Computed values

CaFeOS (space group Cmc21), on the lattice of CaCoOS by PBEsol+DMFT => largest lasting moment of a d shell in the paramagnet 3.741 μB, largest instantaneous moment of a d shell 3.779 μB
La2Ni2SnSiAs2 (space group P4mm) by PBEsol+DMFT => largest lasting moment of a d shell in the paramagnet 0.072 μB, largest instantaneous moment of a d shell 0.977 μB, mass enhancement of the quasiparticles 1.153
B$_{2}$CuGeO$_{6}$ (space group R$\bar{3}$, rhombohedral) by PBEsol+DMFT => largest lasting moment of a d shell in the paramagnet 0.930 μB, largest instantaneous moment of a d shell 0.967 μB
ordered FeS$_{0.25}$Te$_{0.75}$ (space group P4mm, tetragonal) by PBEsol+DMFT => largest lasting moment of a d shell in the paramagnet 1.785 μB, largest instantaneous moment of a d shell 2.333 μB, mass enhancement of the quasiparticles 3.615
LiAgCrO$_{4}$ (lithium silver chromium oxide) (space group I$\bar{4}$, tetragonal) by PBEsol+DMFT => largest lasting moment of a d shell in the paramagnet 0.000 μB, largest instantaneous moment of a d shell 1.702 μB
Fe$_{4}$CoPd$_{3}$B$_{4}$ (iron cobalt palladium boride) (space group Amm2, orthorhombic), keeping the Fe$_{4}$CoNi$_{3}$B$_{4}$ lattice by PBEsol+DMFT => largest lasting moment of a d shell in the paramagnet 1.495 μB, largest instantaneous moment of a d shell 2.176 μB, mass enhancement of the quasiparticles 2.514
Au$_{2}$CoSn intermetallic (space group P4/mmm, tetragonal) by PBEsol+DMFT => largest lasting moment of a d shell in the paramagnet 1.572 μB, largest instantaneous moment of a d shell 1.805 μB
Fe$_{3}$Pb$_{4}$ intermetallic (space group C2/m, monoclinic), keeping the Fe$_{3}$Sn$_{4}$ lattice by PBEsol+DMFT => largest lasting moment of a d shell in the paramagnet 1.698 μB, largest instantaneous moment of a d shell 2.269 μB, mass enhancement of the quasiparticles 3.721